- PtV2Se6 (C2/m), spin-orbit: if heavy: Eliashberg theory (on r2SCAN's linear response, with PBEsol's spin-orbit correction) coherence length without defects in r2SCAN, with any correction for spin-orbit coupling 1250 nm, product of λ and the phonons' mean square energy in r2SCAN, with any correction for spin-orbit coupling 132 meV²